Computed values

| Formula | Space group | Case | Method | Smallest-magnitude principal value of the ¹³C hyperfine tensor [MHz] | Intermediate-magnitude principal value of the ¹³C hyperfine tensor [MHz] | ¹³C hyperfine tensor eigenvalue with the largest absolute value [MHz] | Core contribution to A_iso(¹³C) [MHz] |
|---|---|---|---|---|---|---|---|
| 4H-silicon carbide | #186 | W_Si, 4H polytype, charge -1, spin 3/2, on the hexagonal site of Si, about C3v symmetry, nucleus: C with 4 Si at 1.88 to 1.90 Å, 3.6 Å from the atom with the most spin, mean of 3 alike | HSE06 | 5.08 | 5.23 | 6.13 | 0.18 |